Calculated properties

With N12, we obtain for trigonal Pd₂Ni₃Co (P3m1) a theoretical band gap E_g of 0.00 eV.
Calculations on orthorhombic Sc₅Sb (Cmmm) with r²SCAN yield an enthalpy of formation of -0.35 eV/atom.
Calculations on monoclinic C₂H₆O₆ (P2₁/c) (at 6 GPa) with vdW-DF-cx yield a theoretical direct gap E_g,dir of 3.678 eV.
With rVV10, we obtain for triclinic C₆H₅IN₂ (P1̄) (remark: doubtful) an effective mass of electrons of 3.25 m_0.
Calculations on monoclinic GaAuOS (P2₁/c) with HLE16 yield a theoretical band gap E_g of 2.60 eV.
Calculations on tetragonal ZrCu₂AgSe₄ (I4̄2m) with r²SCAN yield a volume per atom of 24.0 Å^3/atom.
Calculations on tetragonal NiAg₉Ta₂ (P4/mmm) with GGA-PBEsol (remark: doubtful) yield a largest local spin magnetic moment μ_spin of 0.839 μB.
Calculations on hexagonal Cd₃Ni₂Zr (P6/mmm) with vdW-DF2 yield an enthalpy of formation of 0.18 eV/atom.
Calculations on tetragonal ordered Ba₁.₅Ca₀.₅Ti₂O₅ (I4/mmm) (on the lattice of Ba3EuTi4O10) with GGA-PBEsol yield a B_0 of 132 GPa.
With GGA-PBEsol, we obtain for trigonal LiRbGeF₆ (P312) (+3% biaxial strain in the (11-20) plane, other dimensions held) a strong-absorption edge at α = 10 × 10⁴ cm⁻¹ of 6.923 eV, a R at 589 nm of 2.917 %, a real refractive index (589 nm) of 1.412, a 589 nm extinction coefficient of 0.000, a real refractive index (193 nm) of 1.617 and a 193 nm extinction coefficient of 0.014.
With MACE-MPA-0 (machine-learned potential), we obtain for orthorhombic PdNiZr₂ (Pmc2₁) an enthalpy of formation of -0.52 eV/atom.
Calculations on monoclinic C₆HBr₂N₃O₆ (C2) (at 3 GPa) with r²SCAN+D3(BJ) yield a maximum first-shell C–neighbour separation r_max of 1.469 Å and a volume change of -12.85 %.